Simulation summary

crystal & space group & case & method & strain normal to the (001) plane [%] \\
\hline
YSc2GaN4 & P4/mmm & -0.75% biaxial strain in the (001) plane & PBE & 0.531 \\
RbZn4As3 & P4/mmm & +1.5% biaxial strain in the (001) plane & PBE & -1.229 \\
Sr$_2$HfZrO$_6$ & P4/mbm & -1.2% biaxial strain parallel to (001) & PBE & 0.647 \\
rutile SnO$_2$ & - & -2% biaxial strain parallel to (001) & PBE & 1.476 \\
Ga$_2$S$_2$Te & I4$_1$md & +1.2% biaxial strain parallel to (001) & PBEsol & -0.604 \\
Mn$_3$Co$_6$Ga$_2$Si & I4/mmm & +1% biaxial strain parallel to (001) & PBEsol & -1.239 \\
PbSn$_4$S$_5$ & I4/mmm & -1.5% biaxial strain parallel to (001) & PBEsol & 0.307 \\
HfO$_2$ & P4$_2$/nmc & -0.5% biaxial strain parallel to (001) & PBEsol & 0.231 \\
Ti$_2$Ag & I4/mmm & -1% biaxial strain parallel to (001) & PBEsol & 1.429 \\
CuAu-ordered In$_{0.5}$Ga$_{0.5}$P & - & -1% biaxial strain parallel to (001) & PBE & 0.932 \\
alpha-SnO & P4/nmm & -1% biaxial strain parallel to (001) & rVV10 & 1.004 \\
RbRu4O8 & I4/m & +3.6% biaxial strain in the (001) plane & PBEsol & -1.794 \\